{"compound": "cubic AlP", "system": "gallium dopant on an aluminum site, neutral charge state", "method": "GGA-PBEsol", "distance from Ga to P (the 4 nearest P) [Å]": 2.36, "stretching force constant between Ga and P (the 4 nearest P) [eV/Å²]": 5.8}
{"compound": "zinc blende BP", "space_group": "F-43m", "system": "gallium dopant on a boron site, neutral charge state", "method": "r²SCAN", "distance from Ga to P (the 4 nearest P) [Å]": 2.19, "stretching force constant between Ga and P (the 4 nearest P) [eV/Å²]": 13.2}